Formula  Symmetry  Case  Method  Remark  Result
Ta2NbMoSe8  P-6m2  neutral Mo-on-Ta antisite, 36-atom cell  HSE06  -  density of states within about 0.4 eV of the Fermi energy 0.423 states/eV per atom
VW<sub>2</sub>Si<sub>6</sub>  I4/mmm, #139  Ta<sub>V</sub>, substitution level 1/4  HSE12  -  density of states within about 0.4 eV of the Fermi energy 0.170 states/eV per atom
Lu<sub>2</sub>FeS<sub>4</sub>  Fd-3m, #227  Au<sub>Fe</sub>, substitution level 1/4  PBEsol  -  density of states within about 0.4 eV of the Fermi energy 0.375 states/eV per atom; spin polarization near E<sub>F</sub> -87.87 %; net spin magnetic moment per cell 13 Bohr magnetons; maximum local spin moment 3.355 Bohr magnetons
Y8Ge3PS4  R-3m  neutral S vacancy (site 1 of 2), 32-atom cell  r2SCAN+SOC  -  density of states within about 0.4 eV of the Fermi energy 0.248 states/eV per atom
Au12Ag3Zn  P4/mmm  neutral Ag vacancy (site 1 of 2), 32-atom cell  BEEF-vdW  -  density of states within about 0.4 eV of the Fermi energy 0.286 states/eV per atom
Sr<sub>2</sub>PdGa<sub>10</sub>  I4/mmm, #139  -  vdW-DF2  doubtful  density of states within about 0.4 eV of the Fermi energy 0.271 states/eV per atom
3R-LiTiS2  R-3m  -  PBEsol  -  density of states within about 0.4 eV of the Fermi energy 0.500 states/eV per atom
Y<sub>3</sub>Pt<sub>2</sub>Ni  P2<sub>1</sub>/m, #11  V<sub>Y</sub><sup>×</sup> (next to 2 Ni and 5 Pt), supercell of 24 atoms  HSE06  -  density of states within about 0.4 eV of the Fermi energy 0.496 states/eV per atom
delta-Pd2Al3  P-3m1  Hf substituting for Al (6-fold site), 1 in 27  r2SCAN  -  density of states within about 0.4 eV of the Fermi energy 0.228 states/eV per atom
δ-AuSn  P6<sub>3</sub>/mmc, #194  -  r2SCAN+D3(BJ)-ATM  -  density of states within about 0.4 eV of the Fermi energy 0.315 states/eV per atom
ScSe  P63/mmc  neutral Se vacancy (site 2 of 2), 32-atom cell  HISS  -  density of states within about 0.4 eV of the Fermi energy 0.362 states/eV per atom
WTi2C2Si  P3m1  neutral Si vacancy (next to 3 Ti and 3 W), 48-atom cell  r2SCAN+D3(BJ)+SOC  -  density of states within about 0.4 eV of the Fermi energy 0.386 states/eV per atom